Calculated properties

r²SCAN on r²SCAN+rVV10 geometries predicts that an O atom (bonded to C and Al; accepting 2 H bonds from O) of intact adsorbed AlMe2(OiPr) on (0001) surface of β-Si3N4 with OH and NH coverages of 6.0 and 6.0 nm⁻² (coverage 0.67 × 10¹⁴ cm⁻²) (remark: the surface is metastable, as it has a lower form) has a Bader atomic charge q(O) in the electronic ground state of -1.34 e, a Bader charge of O with the core hole (hole charge included) of -0.79 e and a screening electrons gained by the adsorbate with the core hole (Bader count, which overstates charge transfer) of 0.13.
LC-ωPBE-D3(BJ)/SMD//B3LYP-D4 gives the cleavage by F⁻ ion in water of the Si-O bond linking Si(CH2Cl)(CH3)2 and OSiH3 in a cluster model of a silylated oxide or low-k film (plus 3 explicit H2O, etchant conc. 1 M, proceeding associatively) (remark: this method missed its lab check) a relative Gibbs energy of the pre-reactive complex (25 °C, separated reactants as zero) of 37.4 kJ mol⁻¹, a Gibbs free energy of the first transition state (Si-F bond formation) relative to the separated reactants at 25 °C of 90.7 kJ mol⁻¹, a G(adduct intermediate) − G(separated reactants) at 25 °C of 79.1 kJ mol⁻¹, a ΔG of TS2 vs. separated reactants (Si–O cleavage, 25 °C) of 93.8 kJ mol⁻¹ and a Gibbs free energy of the product complex relative to the separated reactants at 25 °C of 76.1 kJ mol⁻¹.
r2SCAN predicts that the (C_O + La_Hf) complex in o-HfO2 (Pca21) (charge -1, at a 4-fold site of O, C1 symmetry, local vibrational mode: the only one, an asymmetric Hf-C-Hf stretch) has a fractional contribution of the defect's carbon atom to the kinetic energy of the mode of 0.87.
HSE06 ΔSCF predicts that a Hf atom (bonded to 6 O at 2.00 to 2.23 Å; 2.7 Å from the defect's centre; 3.3 Å into the amorphous HfO2 from the interface) at an O vacancy (charge +2; 5.1 Å into the amorphous HfO2 from the interface) in a stack of non-crystalline HfO2 layer over a non-crystalline Al2O3 underlayer (remark: atoms' shifts narrowly missed their lab check; one small model of the interface; includes a wider rearrangement of the stack; the frozen core made Hf's shifts 21% too large in test molecules) has a Hf 4f core-level shift relative to the same atom in the defect-free structure of 0.30 eV.
RPBE ΔSCF on r²SCAN+rVV10 geometries predicts that an N atom (bonded to 2 C and Ti; N-C 1.45 Å, N-Ti 1.94 Å) of intact adsorbed Ti(NMe2)4 on Cu(111) (clean surface) (coverage 0.67 × 10¹⁴ cm⁻²) (remark: not checked against measurements; the hole is probably overscreened in this small cell; a charge-transfer final state, so the main line may lie higher) has a N 1s BE shift vs. N bonded to 2 C and Ti in Ti(NMe2)4(g) (adsorbate-free surface WF added) of 0.00 eV.
r²SCAN-D4/SMD//B3LYP-D4 predicts that the aqueous cleavage of the Si-O bond of SiH2(GeH3)-OH (a cluster model of SiGe) by HF (3 further explicit waters, etchant at 1 mol/L, associative path) (remark: this method missed its lab check) has a relative Gibbs energy of the pre-reactive complex (25 °C, separated reactants as zero) of 18.0 kJ mol⁻¹, a relative Gibbs energy of intermediate 1 (adduct, 25 °C, separated reactants = 0) of 50.0 kJ mol⁻¹, a G_rel of intermediate 2 (adduct, 25 °C, reference: reactants at infinite separation) of 13.3 kJ mol⁻¹ and a Gibbs free energy of the product complex relative to the separated reactants at 25 °C of 14.0 kJ mol⁻¹.
B3LYP-D4/C-PCM with 12 explicit outer waters predicts that the dication [Zr(C4H4O5)(H2O)5]²⁺ in water (capped trigonal prismatic, singlet, ligand bound by 1 alcohol O and 1 carboxyl O, protonated at carboxyl O; ligand, in any protonation state: L-malate) has an average bond distance between Zr and the ligand's alcohol O of 2.045 Å, a mean zirconium–carboxyl oxygen bond length of 2.154 Å, a d_avg(Zr–OH₂) of 2.210 Å, a number of H-bonds donated to outer-shell waters of 10 and a H-bond count with outer waters (solute as acceptor) of 3.
ωB97X-D3(BJ) predicts that the homogeneous gas reaction in which TiH2F2 and SiH4 swap ligands to yield TiH3F and SiH3F has a ΔS of reaction at 1 bar and 298 K of 8.5 J/(mol K) and a change in zero-point energy on reaction of -2.1 kJ mol⁻¹.